With OFR2, we obtain for Al4CoFe2 (space group I4/mmm) (remark: doubtful: it includes the strain energy of another functional's geometry) an E_form of -0.33 eV atom⁻¹.
With LDA, we obtain for GePtSiSnSr (space group P4mm) ((1+1) SL) a D(E) averaged from about 0.4 eV below to about 0.4 eV above EF of 0.310 states/eV per atom.
Calculations on GeMnNd (space group P4/nmm) with r2SCAN (remark: not the ground state) yield a calculated bandgap energy of 0.00 eV.
With PET-OMAD-S (machine-learned potential), we obtain for B2CLa2NRh2 (space group P4mm) ((1+1) SL) an E_form of -0.73 eV atom⁻¹.
Calculations on FeMgPt2 (space group Pmmm) with OFR2 yield an atomic volume of 14.5 Å³/atom.
Calculations on CaO3SrV (space group P2/c) ((2+2) SL) with MACE-MPA-0 (machine-learned potential) (remark: not the ground state) yield an atomic volume of 13.8 Å³/atom.
Calculations on ordered KTa0.5Nb0.5O3 (space group R3m) ((1+1) SL) with PBEsol (remark: doubtful) yield a reciprocal of the direction-averaged inverse hole effective mass of 1.453 mₑ.
Calculations on GeNi2Zn2 (space group P-3m1) with PBEsol yield a D(E) averaged from about 0.4 eV below to about 0.4 eV above EF of 0.457 states/eV per atom, a shear modulus (VRH average) of 60.33 GPa, an isotropic Young's modulus in the Voigt–Reuss–Hill (VRH) scheme of 158.4 GPa, an elastic constant C11 of 230.4 GPa, an elastic constant C12 of 115.3 GPa and an elastic constant C13 of 85.19 GPa.